According to vdW-DF-cx, AuInPd4 (space group No. 12) (at 12 GPa) has a density of states within about 0.2 eV of the Fermi level of 0.458 states/eV per atom.